Within DFT-PBE, RhCo [R-3m] (+1.5% biaxial strain in the (0001) plane) is found to have a net magnetization of 1.20 μB/atom.
Within DFT-r2SCAN, TaSi3C2Ge2 [No. 156] (remark: without LO-TO splitting) is found to have a highest optical phonon frequency at Γ of 764 cm^-1.
Within r2SCAN+SOC, ordered NiAs0.5Sb0.5 [No. 187] (under 4 GPa) is found to have a computed band gap of 0.00 eV.
La5Si5I3 [No. 12] was studied in DFT-PBEsol, where its N(E) within ~0.4 eV of E_F equals 0.387 states/eV per atom.
BaLaSn2O6 [No. 155] was studied in CHGNet 0.3.0 (machine-learned potential), where its volume equals 14.9 A^3/atom.
Within DFT-PBE, Pb2ZrTiO6 [P4mm] (+2.4% biaxial strain in the (001) plane) is found to have a computed lowest direct band-gap energy E_dir of 1.906 eV.
ordered In0.75Ga0.25Se0.75S0.25 [No. 156] (under biaxial strain of +2.25% in the (0001) plane) was studied in PBE+D3(BJ), where its lattice strain Δd/d_0 of the (0001) planes equals -1.501 %.
Within MACE-MPA-0 (machine-learned potential), Hg2Zn5S6Se [No. 160] ((0001)-plane biaxial strain: -2.25%, cell clamped out of plane) is found to have a strain energy per atom of 9.932 meV atom⁻¹ and an average in-plane stress (tensile positive) of -3.337 GPa.